Ce2InGe2 (space group P4/mbm), neutral In vacancy, 30-atom cell | DFT-PBEsol | mean outward shift of the defect site's first shell of neighbours: -0.070 Å | largest shift of a host atom: 0.103 Å
Ba₃NbCr₂O₉ (space group P-3m1), neutral Nb antisite on the Cr site, 30-site supercell | DFT-r2SCAN | mean outward shift of the defect site's first shell of neighbours: -0.003 Å | largest shift of a host atom: 0.123 Å
TiPt2Ga (space group Pmmn), neutral Ga-on-Ti antisite, 32-atom cell | DFT-r2SCAN | mean outward shift of the defect site's first shell of neighbours: 0.000 Å | largest shift of a host atom: 0.038 Å
TaMo₂CrN₂ (space group P4mm), neutral Ta antisite on the Cr site, 24-site supercell | DFT-r2SCAN | mean outward shift of the defect site's first shell of neighbours: 0.024 Å | largest shift of a host atom: 0.030 Å
CoNi₃Cu₂Al₆ (space group Amm2), neutral Cu antisite on the Ni site (site 1 of 3), 24-site supercell | DFT-PBEsol (remark: doubtful: the result may have an error that comes from the set-up or the analysis) | mean outward shift of the defect site's first shell of neighbours: 0.017 Å
Ca₂Al₂Se₅ (space group P-3m1), neutral vacancy on the Ca sublattice, 36-site supercell | r2SCAN+D3(BJ) | mean outward shift of the defect site's first shell of neighbours: -0.079 Å | largest shift of a host atom: 0.193 Å
Rb₂Co₂NiS₄ (space group Fmmm), neutral vacancy on the Ni sublattice, 36-site supercell | DFT-r2SCAN | mean outward shift of the defect site's first shell of neighbours: 0.159 Å | largest shift of a host atom: 0.189 Å
MgWPd6 (space group P4/mmm), neutral Pd vacancy (next to 2 Mg, 8 Pd and 2 W), 32-atom cell | DFT-r2SCAN | mean outward shift of the defect site's first shell of neighbours: -0.047 Å | largest shift of a host atom: 0.127 Å
V₇Pd (space group I4/mmm), neutral vacancy on the vanadium sublattice (next to 4 Pd and 10 V), 32-site supercell | DFT-r2SCAN | mean outward shift of the defect site's first shell of neighbours: -0.019 Å | largest shift of a host atom: 0.045 Å
In₇P₃As₄ (space group R3m), neutral vacancy on the In sublattice (site 2 of 7), 42-site supercell | DFT-r2SCAN | mean outward shift of the defect site's first shell of neighbours: -0.229 Å | largest shift of a host atom: 0.320 Å
RhNi₃Ge₄ (space group Pm), neutral vacancy on the Ge sublattice (site 1 of 4), 32-site supercell | DFT-r2SCAN | mean outward shift of the defect site's first shell of neighbours: 0.048 Å | largest shift of a host atom: 0.149 Å
Au₃Sb₂ (space group P2₁/c), neutral vacancy on the Sb sublattice, 30-site supercell | DFT-PBEsol | mean outward shift of the defect site's first shell of neighbours: -0.703 Å | largest shift of a host atom: 1.788 Å
Ga₄Al₂N₅P (space group Cm), neutral vacancy on the N sublattice (site 3 of 5), 36-site supercell | DFT-r2SCAN | mean outward shift of the defect site's first shell of neighbours: 0.015 Å | largest shift of a host atom: 0.230 Å
LuCoH₃ (space group Cmcm), neutral vacancy on the Co sublattice, 30-site supercell | DFT-r2SCAN (remark: doubtful: a label or description may not fit the structure that was computed) | mean outward shift of the defect site's first shell of neighbours: 0.059 Å
copper germanium telluride (Cu₂GeTe₃) (space group P1), neutral Te antisite on the Ge site (site 1 of 4), 24-site supercell | DFT-r2SCAN | mean outward shift of the defect site's first shell of neighbours: 0.295 Å | largest shift of a host atom: 0.489 Å
La2Ni3GaGe4 (space group P-4m2), neutral Ga-on-La antisite, 30-atom cell | DFT-r2SCAN | mean outward shift of the defect site's first shell of neighbours: -0.066 Å | largest shift of a host atom: 1.780 Å
Y₂CSe (space group P6₃/mmc), neutral vacancy on the Y sublattice, 32-site supercell | DFT-r2SCAN | mean outward shift of the defect site's first shell of neighbours: 0.197 Å | largest shift of a host atom: 0.197 Å
CaLaAuSn (space group F-43m), neutral Au antisite on the Ca site, 32-site supercell | DFT-r2SCAN | mean outward shift of the defect site's first shell of neighbours: 0.038 Å | largest shift of a host atom: 0.199 Å
Au₂AgAlTe₄ (space group I-42m), neutral vacancy on the Te sublattice, 32-site supercell | DFT-r2SCAN | mean outward shift of the defect site's first shell of neighbours: 0.910 Å | largest shift of a host atom: 1.923 Å
Nb2CP (space group P63/mmc), neutral C vacancy, 32-atom cell | DFT-r2SCAN | mean outward shift of the defect site's first shell of neighbours: 0.052 Å | largest shift of a host atom: 0.055 Å
Ge₄SSeTe₂ (space group R3m), neutral Ge antisite on the S site, 32-site supercell | DFT-r2SCAN | mean outward shift of the defect site's first shell of neighbours: -0.055 Å | largest shift of a host atom: 0.094 Å
Si₄C (space group C2/m), neutral vacancy on the Si sublattice (site 3 of 4), 30-site supercell | DFT-r2SCAN | mean outward shift of the defect site's first shell of neighbours: -0.403 Å | largest shift of a host atom: 0.492 Å
nickel carbodiimide (NiCN₂) (space group Cmcm), neutral vacancy on the Ni sublattice, 32-site supercell | DFT-PBEsol | mean outward shift of the defect site's first shell of neighbours: 0.149 Å | largest shift of a host atom: 0.168 Å
CaPt₄P₂ (space group P4₂/mnm), neutral vacancy on the Pt sublattice, 28-site supercell | DFT-r2SCAN | mean outward shift of the defect site's first shell of neighbours: -0.106 Å | largest shift of a host atom: 0.459 Å
MgB2GeO6 (space group R-3), neutral B vacancy, 40-atom cell | DFT-HSE06 | mean outward shift of the defect site's first shell of neighbours: 0.174 Å | largest shift of a host atom: 0.197 Å
Ba₂OsHO₆ (space group Cm), neutral vacancy on the O sublattice (site 5 of 5), 30-site supercell | DFT-r2SCAN (remark: not the ground state) | mean outward shift of the defect site's first shell of neighbours: 0.057 Å | largest shift of a host atom: 1.835 Å
Fe₂Co₃Pt (space group P-3m1), neutral Fe antisite on the Co site (11-fold site), 36-site supercell | DFT-r2SCAN | mean outward shift of the defect site's first shell of neighbours: 0.007 Å | largest shift of a host atom: 0.043 Å
Al6P2AsSb3 (space group P3m1), neutral P vacancy (site 2 of 2), 48-atom cell | DFT-PBEsol | mean outward shift of the defect site's first shell of neighbours: -0.351 Å | largest shift of a host atom: 1.202 Å
PtAgCuAl₉ (space group P4mm), neutral Al antisite on the Pt site, 48-site supercell | DFT-r2SCAN | mean outward shift of the defect site's first shell of neighbours: 0.031 Å | largest shift of a host atom: 0.065 Å
Cd₃Hg₂ZnS₆ (space group P3m1), neutral vacancy on the S sublattice (next to 3 Cd and 1 Hg), 48-site supercell | DFT-r2SCAN | mean outward shift of the defect site's first shell of neighbours: -0.290 Å | largest shift of a host atom: 1.413 Å
Ag₆InGa₈ (space group R-3), neutral Ga antisite on the Ag site, 30-site supercell | DFT-r2SCAN | mean outward shift of the defect site's first shell of neighbours: 0.006 Å | largest shift of a host atom: 0.095 Å
PbCd₇S₈ (space group Amm2), neutral vacancy on the Cd sublattice (site 3 of 4), 32-site supercell | DFT-r2SCAN | mean outward shift of the defect site's first shell of neighbours: -0.065 Å | largest shift of a host atom: 0.249 Å